EuZnSi$_{2}$ (space group I4$_{1}$/amd) | PBE+U | largest spin moment on one atom: 6.680 μB
FeBi$_{2}$Se$_{4}$, two-dimensional crystal, +1.5% in-plane biaxial strain | MS2 | net magnetic moment: 0.57 μB/atom
cadmium oxide (CdO) (space group R$\bar{3}$m), lattice parameters set to MnO values | CHGNet 0.3.0 (machine-learned potential) (remark: doubtful) | highest zone-centre vibration of the computed cell: 598.9 cm⁻¹
SrTaNO$_{2}$ (space group Ama2) | PET-MAD-S 1.6 (machine-learned potential) | energy relative to the C2/m structure: -13.43 meV/atom